Simulation summary

Formula; Space group; Case; Method; Remark; Result
PtPdZn4; C2/m; (100) surface, 16.2 Å film; HISS; -; density of states within about 0.2 eV of the Fermi level 0.231 states/eV per atom
tetragonal Al2 As1 In1 P2 (100) surface; I-4m2, no. 119; film thickness 4.0 Å; r2SCAN+D4; -; electron affinity 3.45 eV
trigonal Nb1 S5 Te3 W3; P3m1, no. 156; As atom occupying a S lattice site (As_{S}) (site 3 of 5), on 1 of 15 sublattice sites; HSE06+D3(BJ); doubtful; density of states within about 0.4 eV of the Fermi level 0.332 states/eV per atom
hexagonal As3 Mn1 Rh6 Si1; P-6m2, no. 187; neutral antisite As on the Rh sublattice (As_{Rh}) (4-fold site), 33 atoms per supercell, pure elements as reference; DFT (r2SCAN); -; formation energy 3.33 eV
triclinic As1 Au1 S4; P-1, no. 2; neutral antisite Au on the S sublattice (Au_{S}) (site 3 of 4), supercell size: 36 atoms; r2SCAN+D3(BJ); -; "net spin moment of the cell 1 μB; largest spin moment on one atom 0.189 μB"
triclinic S1 Sc1 Se1 (100) surface; P-1, no. 2; film thickness 11.2 Å; DFT-PBEsol; doubtful: the k-mesh, or the interpolation on it, may be too coarse; theoretical band gap 0.00 eV
zircon GdVO4; -; Zr atom occupying a vanadium lattice site (Zr_{V}), 25% Zr substitution; DFT (r2SCAN); -; "net spin moment of the cell 27 μB; largest spin moment on one atom 6.939 μB"
cubic Co1 Cr1 Mn2; Fm-3m, no. 225; Ni atom occupying a Co lattice site (Ni_{Co}), on 1 of 8 sublattice sites; DFT (r2SCAN); doubtful; substitution energy 0.02 eV
trigonal Al5 Ni1 Sc3; P31m, no. 157; -; HISS; -; density of states within about 0.4 eV of the Fermi level 0.237 states/eV per atom
La2Ru2GeSi; P4mm; Al substituting for Si, 1 in 4; DFT (r2SCAN); -; "lattice constant a 4.322 Å; lattice constant c 7.109 Å; mean distance from the doped site to its 4 nearest neighbours 2.517 Å; change in volume per atom 1.140 %"
tetragonal Bi2 Br1 I3 La2 O4; I4mm, no. 107; -; vdW-DF-C09; -; mean electron effective mass 0.25 m_e
tetragonal Ga4 V2 Zr1; I4/mmm, no. 139; Ta atom occupying a Zr lattice site (Ta_{Zr}), on 1 of 4 sublattice sites; hybrid DFT (HSE06); -; substitution energy 1.53 eV